Computed values

Ba3CaHf2O8 in P-3m1, No. 164 by PBEsol (remark: doubtful) → direction-averaged hole mass mh (harmonic mean) 1.690 mₑ
SnGeO4 in Cmmm, No. 65, (100)-plane biaxial strain: +1.2% by PBEsol → direction-averaged hole mass mh (harmonic mean) 1.398 mₑ, elastic strain energy 4.523 meV/atom, mean biaxial stress (tension positive) 5.708 GPa